Calculated properties

Crystal, System, Method, Remark, "Lowest principal value of the elastic dipole tensor for q = +1, EF = E_VBM (positive = expansive) [eV]", "Middle eigenvalue of the elastic dipole tensor, charge state +1, EF at the valence band maximum (positive for lattice expansion) [eV]", "Largest eigenvalue of the defect force-dipole tensor at charge +1, with the Fermi level at the valence band edge (positive when the defect expands the lattice) [eV]"
3C-carborundum, "H_i-O_C, in its lowest form at each charge", r²SCAN, not checked against measurements, 1.4, 1.8, 13.6